Calculated properties

HSE06@PBE predicts that a sheet of MoSSe (P-3m1) (3 layers) (remark: doubtful) has an ionization potential (IP) of 4.75 eV.

HSE06@PBE predicts that ZrHfBa8O12 (R-3, rhombohedral) has a calculated electronic band gap of 4.67 eV.

SevenNet-l3i5 (machine-learned potential) predicts that a (100) slab of MnMgGe (P4/nmm, tetragonal) (t_film = 7.8 Å) has a γ_surf of 1.01 J m-2.

HSE06 hybrid DFT predicts that a nanosheet of tungsten(IV) sulfide (WS2) has an ionization potential (IP) of 6.16 eV.